First-principles data

formula; space group; case; theory; remark; result
one K atom on free-standing monolayer 1H-NbS2 with two S vacancies, one in each face and as close as they can be; -; -; r2SCAN+rVV10 on rev-vdW-DF2 geometries; "this method missed its lab check; noisy, as this method makes the sheet falsely magnetic; a site away from the opening is lower"; "binding energy at the most stable site, relative to the free atom (positive = bound) 3.49 eV; energy at the most stable site relative to an adatom on the pristine sheet 0.16 eV"
Cu; Fm3̄m; substitutional-interstitial F-O pair (F on the Cu site), cell with 108 lattice sites, defect–defect distance 2.73 Å, 2 bridging host atoms, O 6-fold coordinated to Cu; r²SCAN; "not checked against measurements; the interaction reaches far, so further shells and periodic images may matter"; pair binding energy (positive when binding is favorable) 0.368 eV
Ag; Fm3̄m; In_Ag–Zn_Ag defect pair, supercell of 108 sites, pair distance 3.01 Å, ideal sites 2.90 Å apart, 4 shared host neighbours; RPBE on rescaled r2SCAN geometries; the same calculation in r2SCAN missed its lab check on indium's pairs in Cu and Ag; pair binding energy (positive when binding is favorable) -0.024 eV
one Fe atom on free-standing monolayer 1T-HfS2 with one S vacancy in the upper face; -; -; rev-vdW-DF2 on r2SCAN+rVV10 geometries; the same calculation in r2SCAN+rVV10 missed its lab check; "binding energy at the most stable site, relative to the free atom (positive = bound) 4.03 eV; E_TS − E_free atom for penetration through the sheet -2.27 eV; energy at the most stable site relative to an adatom on the pristine sheet -0.12 eV; transition-state energy for passing through the sheet, relative to an adatom on the pristine sheet 1.63 eV"
one K atom on freestanding graphene containing a 55-77 Stone-Wales defect; -; -; r2SCAN+rVV10; this method missed its lab check; "binding energy at the most stable site, relative to the free atom (positive = bound) 1.84 eV; E_TS − E_free atom for penetration through the sheet 10.01 eV; most favorable site energy measured from bulk potassium -0.92 eV; energy at the through-sheet saddle point with respect to bulk potassium 10.93 eV; energy at the most stable site relative to an adatom on the pristine sheet -0.39 eV; transition-state energy for passing through the sheet, relative to an adatom on the pristine sheet 11.47 eV"
one Hf atom on freestanding single-layer h-BN with an isolated N monovacancy; -; -; rev-vdW-DF2 on r2SCAN+rVV10 geometries; "the same calculation in r2SCAN+rVV10 missed its lab check; a lower state that displaces an atom of the sheet isn't counted"; "binding energy at the most stable site, relative to the free atom (positive = bound) 3.81 eV; energy at the most stable site relative to an adatom on the pristine sheet -3.03 eV"
Ir adatom on freestanding N-doped divacancy graphene with 4 N atoms substituted at the vacancy edge; -; -; rev-vdW-DF2 on r2SCAN+rVV10 geometries; the same calculation in r2SCAN+rVV10 missed its lab check; "binding energy at the most stable site, relative to the free atom (positive = bound) 8.70 eV; energy at the most stable site relative to an adatom on the pristine sheet -7.19 eV"
one Ti atom on free-standing monolayer 1H-WSe2 with one Se vacancy in the upper face; -; -; RPBE on r2SCAN+rVV10 geometries; the same calculation in r2SCAN+rVV10 missed its lab check; "binding energy at the most stable site, relative to the free atom (positive = bound) 4.52 eV; E_TS − E_free atom for penetration through the sheet -0.79 eV; energy at the most stable site relative to an adatom on the pristine sheet -3.34 eV; transition-state energy for passing through the sheet, relative to an adatom on the pristine sheet 0.40 eV"
single Sb atom on free-standing ML 1T-HfS₂ with a top-bottom S vacancy pair at the shortest possible separation; -; -; rev-vdW-DF2 on r2SCAN+rVV10 geometries; "the same calculation in r2SCAN+rVV10 missed its lab check; may not be converged"; "binding energy at the most stable site, relative to the free atom (positive = bound) 4.14 eV; E_TS − E_free atom for penetration through the sheet -2.07 eV; energy at the most stable site relative to an adatom on the pristine sheet -3.34 eV; transition-state energy for passing through the sheet, relative to an adatom on the pristine sheet -1.27 eV"
Ir/1T-PtS₂ monolayer with one upper-face S monovacancy (one Ir atom, no substrate); -; -; HSE06+rVV10 on r2SCAN+rVV10 geometries; the same calculation in r2SCAN+rVV10 missed its lab check; "binding energy at the most stable site, relative to the free atom (positive = bound) 5.41 eV; E_TS − E_free atom for penetration through the sheet -2.83 eV; energy at the most stable site relative to an adatom on the pristine sheet -2.31 eV; transition-state energy for passing through the sheet, relative to an adatom on the pristine sheet 0.27 eV"
Rh; Fm3̄m; pair of C atoms occupying interstitial sites, supercell size: 108 sites; PBEsol on rescaled r2SCAN geometries; not checked against measurements; binding energy (most stable structure identified, positive for attraction and negative for repulsion) -0.031 eV
single Ag atom on unsupported single-vacancy (SV) graphene, one C removed and the 3 vacancy-edge atoms exchanged for N; -; -; r2SCAN+rVV10; this method missed its lab check; "binding energy at the most stable site, relative to the free atom (positive = bound) 2.28 eV; E_TS − E_free atom for penetration through the sheet 2.19 eV; most favorable site energy measured from bulk silver 0.89 eV; energy at the through-sheet saddle point with respect to bulk silver 5.36 eV; energy at the most stable site relative to an adatom on the pristine sheet -2.00 eV; transition-state energy for passing through the sheet, relative to an adatom on the pristine sheet 2.47 eV"